DFT results

| Crystal | Symmetry | System | Theory | Result |
|---|---|---|---|---|
| Ti3Mo2Co | P4/mmm, no. 123 | - | r2SCAN | density of states within about 0.2 eV of the Fermi level 1.019 states/eV per atom; spin polarisation near the Fermi level 3.58 %; largest spin moment on one atom 1.248 μB |
| NiSiP2 | P3m1 | (11-20) surface, 5.2 Å film | TASK | density of states within about 0.2 eV of the Fermi level 0.281 states/eV per atom |
| ScHf2N3 | P-3m1, no. 164 | - | r2SCAN-L | density of states within about 0.2 eV of the Fermi level 0.254 states/eV per atom |
| ZrTi2Ni9 | R-3m, no. 166 | (0001) face, 12.5 Å film | PBEsol | density of states within about 0.2 eV of the Fermi level 0.605 states/eV per atom |
| MgLaPd2Ge2 | P-3m1, no. 164 | (10-10) face, 15.0 Å film | r2SCAN | density of states within about 0.2 eV of the Fermi level 0.524 states/eV per atom |
| ScRhAu2 | I4/mmm | (100) surface, 9.7 Å film | HSE06 | density of states within about 0.2 eV of the Fermi level 0.346 states/eV per atom |
| TiCoPtGa | I-4m2, no. 119 | (100) face, 9.6 Å film | PBEsol | density of states within about 0.2 eV of the Fermi level 0.716 states/eV per atom |
| AuSn4Sb | C2/c | (001) surface, 8.8 Å film | PBEsol | density of states within about 0.2 eV of the Fermi level 0.522 states/eV per atom |